First-principles data

When the etch step (*O)Si(OH)3 + H2O(g) → *OH + Si(OH)4(g) (H2O breaking the last Si-O back bond, with a neighbouring group of the surface as the proton's relay; once the site has reacted with 1 H2O) on OH-terminated α-quartz SiO$_{2}$(0001) (geminal silanols, 9.7 OH/nm²) (simulation box with 1.44 nm² in-plane area) is calculated with r²SCAN+rVV10, the Si-O distance at the transition state (a bond that the reaction forms) is 1.74 Å, the O-H distance at the transition state (a bond that the reaction forms, shorter of two) is 1.07 Å, the O-H distance at the transition state (a bond that the reaction forms, longer of two) is 1.48 Å, the O-H distance at the transition state (a bond that the reaction breaks, shorter of two) is 1.06 Å, the O-H distance at the transition state (a bond that the reaction breaks, longer of two) is 1.42 Å and the scissile Si–O bond length in the transition structure is 1.85 angstrom.